MgCuGe (space group Pnma, orthorhombic) was studied in r2SCAN+rVV10, where its width of the spectral range with hyperbolic behavior equals 0.00 eV, its metric chroma (C*) equals 7, its L* equals 73, its a* equals 5, its b* component in CIE L*a*b* color space equals -5 and its minimum plasma energy over polarizations equals 4.07 eV.

Within DFT (r2SCAN), Ni₃InC (space group Pm3̄m, cubic) is found to have a width of the spectral range with hyperbolic behavior of 0.00 eV, a metric chroma (C*) of 16, a L* of 71, an a* of 2, a b* component in CIE L*a*b* color space of 16 and a minimum plasma energy over polarizations of 3.99 eV.

W₄CrSiB₂ (space group I4/mcm, tetragonal) was studied in DFT (r2SCAN), where its width of the spectral range with hyperbolic behavior equals 0.00 eV, its metric chroma (C*) equals 9, its L* equals 78, its a* equals 3, its b* component in CIE L*a*b* color space equals 8 and its minimum plasma energy over polarizations equals 4.10 eV.

Within DFT (r2SCAN), KTlC₄ (space group P3̄m1, trigonal) is found to have a width of the spectral range with hyperbolic behavior of 0.50 eV, a metric chroma (C*) of 13, a L* of 71, an a* of -13, a b* component in CIE L*a*b* color space of 2 and a minimum plasma energy over polarizations of 0.30 eV.

Within DFT (r2SCAN), CaMgGa (space group P-62m) is found to have a width of the spectral range with hyperbolic behavior of 0.11 eV, a metric chroma (C*) of 3, a L* of 83, an a* of 3, a b* component in CIE L*a*b* color space of 0.00 and a minimum plasma energy over polarizations of 2.85 eV.

L21 Au₂ZrIn was studied in DFT (r2SCAN), where its width of the spectral range with hyperbolic behavior equals 0.00 eV, its metric chroma (C*) equals 3, its L* equals 81, its a* equals 1, its b* component in CIE L*a*b* color space equals 3 and its minimum plasma energy over polarizations equals 5.30 eV.

CaAu₆P₂ (space group I4/mmm, tetragonal) was studied in r2SCAN+rVV10, where its width of the spectral range with hyperbolic behavior equals 0.00 eV, its metric chroma (C*) equals 1, its L* equals 77, its a* equals 1, its b* component in CIE L*a*b* color space equals 0.00 and its minimum plasma energy over polarizations equals 4.33 eV.

Within DFT (r2SCAN), YSb₃ (space group Pm3̄m, cubic) is found to have a width of the spectral range with hyperbolic behavior of 0.00 eV, a metric chroma (C*) of 5, a L* of 89, an a* of 0.00, a b* component in CIE L*a*b* color space of 5 and a minimum plasma energy over polarizations of 7.64 eV.

NaIrSn₄ (space group I4/mcm, tetragonal) was studied in DFT (r2SCAN), where its width of the spectral range with hyperbolic behavior equals 0.00 eV, its metric chroma (C*) equals 8, its L* equals 76, its a* equals 0.00, its b* component in CIE L*a*b* color space equals 8 and its minimum plasma energy over polarizations equals 2.51 eV.

LiCaSn₄ (space group P4/mmm, tetragonal) was studied in DFT (r2SCAN), where its width of the spectral range with hyperbolic behavior equals 0.00 eV, its metric chroma (C*) equals 1, its L* equals 92, its a* equals 0.00, its b* component in CIE L*a*b* color space equals 1 and its minimum plasma energy over polarizations equals 5.46 eV.

Mg₄Hg₂In₂Te (space group I4/mmm, tetragonal) was studied in DFT (r2SCAN), where its width of the spectral range with hyperbolic behavior equals 0.00 eV, its metric chroma (C*) equals 5, its L* equals 91, its a* equals 5, its b* component in CIE L*a*b* color space equals 1 and its minimum plasma energy over polarizations equals 4.47 eV.

BaIn6Ge2 (space group P4/mmm) was studied in DFT (r2SCAN), where its width of the spectral range with hyperbolic behavior equals 0.00 eV, its metric chroma (C*) equals 1, its L* equals 89, its a* equals 0.00, its b* component in CIE L*a*b* color space equals 1 and its minimum plasma energy over polarizations equals 5.42 eV.